Simulation summary

Crystal & System & Functional & Remark & Result \\
\hline
substitutional Zr on the Ti site at the TiSi(101)/Si(001) interface & incorporated dose: 0.84x10^14 at/cm2 & r2SCAN & an idealized interface; this method failed its lab check & interfacial segregation energy relative to bulk TiSi -0.04 eV; change in the conduction-band Schottky barrier with dopant segregation (doped − undoped) 0.00 eV \\
Sb_Si substitutional defect at the Si(001)-SiO$_2$ interface, graded-interface model & incorporated dose: 1.69x10^14 at/cm2 & r2SCAN & a nearly equal site gives another shift; an idealized interface; this method failed its lab check & E(impurity at interface) − E(impurity in bulk Si) 0.06 eV \\
chlorine on an interstitial interface site of an Er$_3$Si$_5$(11$\bar{2}$1) film on Si(001) & incorporated dose: 0.42x10^14 at/cm2 & r2SCAN & another sort of site lies lower; a nearly equal site gives another shift; an idealized interface; this method failed its lab check & E(impurity at interface) − E(impurity in bulk Si) -3.63 eV; interfacial segregation energy relative to bulk Er$_3$Si$_5$ -2.08 eV; change in the conduction-band Schottky barrier with dopant segregation (doped − undoped) -0.09 eV \\
Pd(001) contact on GaAs(001) with As replaced by Te at the interface & incorporated dose: 0.78x10^14 at/cm2 & r2SCAN & the reference site may not be converged; an idealized interface; this method failed its lab check on Si and Ge & interfacial segregation energy relative to bulk GaAs -0.80 eV \\
CoSi$_2$(001) contact to Si(001) with a seven-fold interface and boron substituted for silicon there & incorporated dose: 0.84x10^14 at/cm2 & r2SCAN & another sort of site lies lower; the contact is strongly strained; the reference site may not be converged; an idealized interface; this method failed its lab check & E(impurity at interface) − E(impurity in bulk Si) -0.18 eV; interfacial segregation energy relative to bulk CoSi$_2$ -1.19 eV \\
interstitial fluorine at the interface of GaAs grown on (110)-oriented germanium & incorporated dose: 1.46x10^14 at/cm2 & r2SCAN & - & E(impurity at interface) − E(impurity in bulk Ge) -0.31 eV; interfacial segregation energy relative to bulk GaAs -0.12 eV; energy to move the dopant from the germanium interior to the GaAs interior -0.19 eV \\
Pd(001) contact on GaAs(001) with As replaced by C at the interface & incorporated dose: 0.78x10^14 at/cm2 & r2SCAN & the reference site may not be converged; an idealized interface; this method failed its lab check on Si and Ge & interfacial segregation energy relative to bulk GaAs -0.63 eV \\
C49-TiSi$_2$(010)/Si(001):Pt_Ti, interface site & incorporated dose: 0.84x10^14 at/cm2 & r2SCAN & another sort of site lies lower; the contact is strongly strained; an idealized interface; this method failed its lab check & segregation energy from bulk C49-TiSi$_2$ -2.57 eV \\
Pb_Ge or Pb_Si at the Si$_{0.5}$Ge$_{0.5}$/Si(001) interface & incorporated dose: 1.69x10^14 at/cm2 & HSE06 & the alloy is an ordered stand-in & E(impurity at interface) − E(impurity in bulk Si) -0.05 eV; interfacial segregation energy relative to bulk Si$_{0.5}$Ge$_{0.5}$ -0.01 eV; energy to move the dopant from the silicon interior to the Si$_{0.5}$Ge$_{0.5}$ interior -0.04 eV; shift in band alignment of Si$_{0.5}$Ge$_{0.5}$ with respect to silicon -0.01 eV \\
Zn substituting for Ga at the NiAl(001)/GaAs(001) interface & incorporated dose: 0.78x10^14 at/cm2 & r2SCAN & a nearly equal site gives another shift; the reference site may not be converged; an idealized interface; this method failed its lab check on Si and Ge & interfacial segregation energy relative to bulk GaAs -0.45 eV \\
Sb in place of N at the interface of Pd(001) on GaN(0001) & 0.71×10¹⁴ per cm² & r2SCAN & the reference site may not be converged; an idealized interface; this method failed its lab check on Si and Ge & interfacial segregation energy relative to bulk GaN -5.20 eV \\
B in place of Si at the interface of NiSi(212) on Si(001) & 0.56×10¹⁴ per cm² & r2SCAN & the contact is strongly strained; an idealized interface; this method failed its lab check & E(impurity at interface) − E(impurity in bulk Si) -0.39 eV; interfacial segregation energy relative to bulk NiSi -0.92 eV \\
interfacial sulfur impurity on silicon lattice sites, TiSi(010) on Si(110) & incorporated dose: 0.8x10^14 at/cm2 & r2SCAN & the contact is strongly strained; an idealized interface; this method failed its lab check & E(impurity at interface) − E(impurity in bulk Si) -2.50 eV; interfacial segregation energy relative to bulk TiSi -1.03 eV \\
interfacial N_Si in the abrupt model of SiO$_2$ on Si(111) & incorporated dose: 1.95x10^14 at/cm2 & r2SCAN & another sort of site lies lower; an idealized interface; this method failed its lab check & E(impurity at interface) − E(impurity in bulk Si) -1.05 eV \\
Zn substituting for Ga at the As-terminated ErAs(001)/GaAs(001) interface & incorporated dose: 1.56x10^14 at/cm2 & HSE06 & an idealized interface; the same calculation in r2SCAN failed its lab check on Si and Ge & interfacial segregation energy relative to bulk GaAs -0.10 eV \\
interfacial Se_Si in the abrupt model of SiO$_2$ on Si(110) & incorporated dose: 1.59x10^14 at/cm2 & r2SCAN & another sort of site lies lower; an idealized interface; this method failed its lab check & E(impurity at interface) − E(impurity in bulk Si) -1.19 eV; dopant-induced potential step at the SiO$_2$/Si interface (positive when SiO$_2$ bands rise relative to Si) 0.01 eV \\
NiSi$_2$(111)/Si(111) interface (type A) with interstitial H & incorporated dose: 1.95x10^14 at/cm2 & HSE06 & another sort of site lies lower; an idealized interface; the same calculation in r2SCAN failed its lab check & E(impurity at interface) − E(impurity in bulk Si) -1.48 eV; interfacial segregation energy relative to bulk NiSi$_2$ -1.51 eV; energy to move the dopant from the silicon interior to the NiSi$_2$ interior 0.04 eV; change in the conduction-band Schottky barrier with dopant segregation (doped − undoped) -0.11 eV \\
interfacial nitrogen impurity on silicon lattice sites, TiSi(101) on Si(001) & incorporated dose: 0.84x10^14 at/cm2 & r2SCAN & another sort of site lies lower; an idealized interface; this method failed its lab check & E(impurity at interface) − E(impurity in bulk Si) -1.39 eV; interfacial segregation energy relative to bulk TiSi -0.31 eV; change in the conduction-band Schottky barrier with dopant segregation (doped − undoped) 0.03 eV \\
Zn in place of Ge at the interface of GaAs on Ge(001) & 0.78×10¹⁴ per cm² & r2SCAN & - & E(impurity at interface) − E(impurity in bulk Ge) -0.79 eV \\
Pt(001) contact on GaAs(001) with As replaced by Te at the interface & incorporated dose: 0.78x10^14 at/cm2 & r2SCAN & the reference site may not be converged; an idealized interface; this method failed its lab check on Si and Ge & interfacial segregation energy relative to bulk GaAs -0.84 eV \\
O in place of As at the interface of Pt(001) on GaAs(001) & 1.56×10¹⁴ per cm² & r2SCAN & the reference site may not be converged; a lone dopant may differ; an idealized interface; this method failed its lab check on Si and Ge & interfacial segregation energy relative to bulk GaAs -1.55 eV \\
B in place of Ge at the interface of NiGe(101) on Ge(111) & 1.79×10¹⁴ per cm² & r2SCAN & an idealized interface; this method failed its lab check & E(impurity at interface) − E(impurity in bulk Ge) -0.42 eV; interfacial segregation energy relative to bulk NiGe -0.53 eV; energy to move the dopant from the germanium interior to the NiGe interior 0.11 eV \\
substitutional Ni on the Mo site at the MoSi$_2$(110)/Si(001) interface & incorporated dose: 1.12x10^14 at/cm2 & HSE06 & another sort of site lies lower; an idealized interface; the same calculation in r2SCAN failed its lab check & interfacial segregation energy relative to bulk MoSi$_2$ -1.23 eV; change in the conduction-band Schottky barrier with dopant segregation (doped − undoped) 0.07 eV \\
Te in place of Si at the interface of PtSi(110) on Si(111) & 0.65×10¹⁴ per cm² & r2SCAN & an idealized interface; this method failed its lab check & E(impurity at interface) − E(impurity in bulk Si) -2.01 eV; interfacial segregation energy relative to bulk PtSi -2.46 eV; change in the conduction-band Schottky barrier with dopant segregation (doped − undoped) -0.08 eV \\
interfacial boron impurity on silicon lattice sites, IrSi(001) on Si(111) & incorporated dose: 0.65x10^14 at/cm2 & r2SCAN & another sort of site lies lower; the contact is strongly strained; an idealized interface; this method failed its lab check & E(impurity at interface) − E(impurity in bulk Si) -0.48 eV; interfacial segregation energy relative to bulk IrSi -1.59 eV \\
P_Si substitutional defect at the Si(110)-SiO$_2$ interface, graded-interface model & incorporated dose: 0.8x10^14 at/cm2 & r2SCAN & a nearly equal site gives another shift; an idealized interface; this method failed its lab check & E(impurity at interface) − E(impurity in bulk Si) -0.03 eV \\
Ge/Si(110) heterojunction with Mg on an interfacial Ge or Si site & incorporated dose: 1.59x10^14 at/cm2 & HSE06 & - & E(impurity at interface) − E(impurity in bulk Si) -1.02 eV; E(impurity at interface) − E(impurity in bulk Ge) 0.07 eV; E(impurity in Ge) − E(impurity in Si) -1.09 eV \\
substitutional Mo on the Ti site at the TiSi(010)/Si(110) interface & incorporated dose: 1.59x10^14 at/cm2 & r2SCAN & the contact is strongly strained; an idealized interface; this method failed its lab check & interfacial segregation energy relative to bulk TiSi -0.29 eV \\
substitutional P on Ge or Si sites at the Si$_{0.5}$Ge$_{0.5}$/Ge(001) interface & incorporated dose: 0.78x10^14 at/cm2 & r2SCAN & the alloy is an ordered stand-in & E(impurity at interface) − E(impurity in bulk Ge) -0.15 eV; interfacial segregation energy relative to bulk Si$_{0.5}$Ge$_{0.5}$ 0.08 eV \\
interstitial bromine at the interface of GaAs grown on (110)-oriented germanium & incorporated dose: 1.46x10^14 at/cm2 & HSE06 & another sort of site lies lower & E(impurity at interface) − E(impurity in bulk Ge) -0.33 eV \\
Li as an interstitial at the interface of GaP on Si(001) & 0.84×10¹⁴ per cm² & r2SCAN & - & E(impurity at interface) − E(impurity in bulk Si) 0.02 eV; interfacial segregation energy relative to bulk GaP -0.35 eV \\
N-for-As or N-for-P substitution at the heterointerface of In$_{0.5}$Al$_{0.5}$As on (001)-oriented InP & incorporated dose: 1.43x10^14 at/cm2 & r2SCAN & - & interfacial segregation energy relative to bulk InP -0.32 eV; interfacial segregation energy relative to bulk In$_{0.5}$Al$_{0.5}$As 0.23 eV; partition energy in In$_{0.5}$Al$_{0.5}$As relative to InP -0.54 eV; shift in band alignment of In$_{0.5}$Al$_{0.5}$As with respect to InP -0.01 eV \\